Calculated properties

La2Zr2O5SeS (space group I4mm) / hybrid DFT (HSE06) / computed least direct gap: 2.99 eV / computed band gap with spin-orbit coupling: 2.86 eV
trigonal Au1 C1 Ta1 V1 (space group P-3m1) / DFT (r2SCAN) / largest atomic moment: 0.59 μB / magnetisation: 0.00 T / size of the spin polarisation at Fermi level: 0.00 % / lead of parallel spins over the best other order: -14.4 meV per magnetic atom